DFT results

CrB-type ZrAl (Cmcm), one aluminum and one zirconium atom with their lattice sites swapped, charge: 0; r2SCAN meta-GGA; formation energy of a close antisite pair 2.25 eV
CuAlSeS (I2₁2₁2₁), one aluminum and one copper atom with their lattice sites swapped, charge: 0; r2SCAN meta-GGA; formation energy of a close antisite pair 1.33 eV
Bi₂W₂O₉ (Pbcn), one bismuth and one tungsten atom with their lattice sites swapped, charge: 0; r2SCAN meta-GGA; formation energy of a close antisite pair 2.72 eV
Sc₅Se₆ (C2/m), one scandium and one selenium atom with their lattice sites swapped, charge: 0; r2SCAN meta-GGA (remark: ends as another defect, in which an exchanged atom lies far from the site that it was given); formation energy of a close antisite pair 5.91 eV